DFT results

Crystal & Case & Theory & Remark & Smallest-magnitude principal value of the ¹³⁹La hyperfine tensor [MHz] & Intermediate-magnitude principal value of the ¹³⁹La hyperfine tensor [MHz] & Largest-magnitude principal value of the ¹³⁹La hyperfine tensor [MHz] \\
\hline
A-type lanthanum oxide & Al-on-La substitution (Al$_\text{La}$), charge +1, spin 1/2, about Cs symmetry, nucleus: La with 7 O at 2.32 to 2.67 Å, 2.67 Å from the atom with the most spin & HSE06 hybrid DFT & the isotropic part lacks core polarization & -25.8 & -25.9 & 57.1 \\